{"formula": "EtNH2 adsorbed on amorphous SiO2 with 4.1 OH per nm²", "case": "coverage 0.69 per nm², intact", "xc": "r²SCAN+rVV10", "remark": "one small patch, and a learned potential made the glass; the surface is metastable, as it has a lower form", "O-H(surf)···N hydrogen bond length (shortest, H···N) [angstrom]": 1.48, "largest change in C–N bond distance upon adsorption [angstrom]": 0.013}
{"formula": "SiMe2(NMe2)2 adsorbed on β-Si3N4(0001) with 6.0 NH2 and 6.0 NH per nm²", "case": "molecular adsorption, coverage 0.67 nm⁻²", "xc": "r²SCAN+rVV10", "shortest N-H···N hydrogen bond length, from surface H to acceptor N [angstrom]": 2.16, "largest change in Si–N bond distance upon adsorption [angstrom]": 0.018}